First-principles data

r²SCAN+rVV10 run on Ag7In (space group Fm-3m), Cd substituting for In, 1 in 4 (remark: doubtful: it includes the strain energy of another functional's geometry) finished: energy of substitution = 0.04 eV
r²SCAN+D3(BJ) run on 3R-NbS2 finished: electronic DOS in a window of about ±0.4 eV centered on the Fermi energy = 0.700 states/eV per atom
SevenNet-0 (machine-learned potential) run on Ba2Pt8As (space group No. 8), neutral vacancy on the Ba sublattice (VBa), pure-element reservoirs, 33-atom supercell finished: energy of formation = 4.61 eV
r2SCAN meta-GGA run on Mg3La3IrPd2(10-10) surface (space group No. 189), 13.0 Å thick film finished: work function Φ = 2.79 eV